Calculated properties

OH⁻ attack on a Si(OH)3-OSi(OSiH3)3 cluster representing SiO2 with Si–O bond rupture in aqueous medium, 3 additional explicit water molecules, 1 M etchant, associative mechanism; PBE0-D3(BJ)/SMD//B3LYP-D4 (remark: this method missed its lab check); Gibbs free energy of association of the separated reactants into the reactant complex at 25 °C -19.7 kJ/mol; ΔG_TS1 referenced to the separate reactants (Si–O bond making and H transfer, T = 25 °C) 40.1 kJ/mol; ΔG(separated reactants → intermediate adduct) at 25 °C 10.7 kJ/mol; ΔG(isolated reactants → transition state 2) for cleavage of the Si–O bond at 25 °C 24.1 kJ/mol; Gibbs free energy of the product complex relative to the separated reactants at 25 °C -18.8 kJ/mol
cubic boron arsenide in F-43m, No. 216, antisite arsenic on the boron sublattice, total magnetic moment 1 μB for q = +1 and 0 μB for q = 0; DFT-HSE06 (remark: such values missed their lab check); emission bandwidth at 0 K for electron capture by a center of charge +1 0.10 eV; emission bandwidth at 0 K for hole capture by a center of charge 0 0.10 eV
rhombohedral lanthanum aluminate, iron substituting for aluminum, total magnetic moment 4 μB for q = +1 and 5 μB for q = 0; DFT-r2SCAN (remark: such values missed their lab check); emission bandwidth at 0 K for electron capture by a center of charge +1 0.61 eV
amorphous In-Ga-Zn oxide (In:Ga:Zn = 4:1:1), O atom (bonded to 4 In at 2.15 to 2.18 Å), defect-free, quenched sample 6; r²SCAN with semicore states (remark: such values missed their lab check; a learned potential made the glass); nuclear quadrupole coupling constant C_Q of ¹⁷O 2.34 MHz
α-cristobalite SiO2(101) with 4.9 Q³ silanols/nm², Mn atom (in C7H9Mn; bonded to 5 C, and to 2 O of the surface) of the adsorbed product of the step O-H* + Mn(EtCp)2 → O-Mn(EtCp)* + EtCpH, surface coverage 0.61 nm⁻²; HSE06 ΔSCF on r²SCAN+rVV10 geometries (remark: not checked against measurements; the free molecule's spin state is unsure; the product may have lower forms; less sure, as electrons probably drifted into a level that the hole pulls down; about the mean of a spin-split line; less sure for a transition metal in a compound); core-level Mn 2p3/2 binding-energy shift (relative to Mn bonded to 8 C in gaseous Mn(MeCp)(CO)3) 0.31 eV
NbB2 (niobium diboride) in P6/mmm, No. 191, nickel substituting for boron; DFT-r2SCAN (remark: not checked against measurements; the ideal crystal is unstable in this method); Ni impurity formation energy, referenced to bulk Ni and bulk B -0.10 eV
HfSiO4 (hafnium silicate) in I41/amd, No. 141, phosphorus-phosphorus pair (P_Si–P_Si), charge-state-specific ground-state geometry; DD-r²SCAN (remark: the pair may not be bound; not checked against measurements); lowest eigenvalue of the elastic dipole tensor in charge state -2, with the Fermi level at the VBM (positive for lattice expansion) 4.2 eV; intermediate principal component of the defect elastic dipole in charge state -2, Fermi energy at the valence-band maximum, positive for a defect that expands the host 16.7 eV; largest elastic dipole eigenvalue at charge -2, Fermi energy at the valence-band maximum (positive if the lattice expands) 18.1 eV
4H-silicon carbide, iron substituting for silicon, hexagonal Si site, spin moment 3 μB in charge state +1 and 4 μB in charge state 0; r²SCAN + one-dimensional multiphonon theory with HSE06 coupling (remark: the spin is unsure; a lower electronic state was found; the carrier changes its orbital on the way; from an extrapolated curve; such values missed their lab check badly, and real capture can be far faster); σp (direct multiphonon, 300 K, q = 0) 1.2e-14 cm²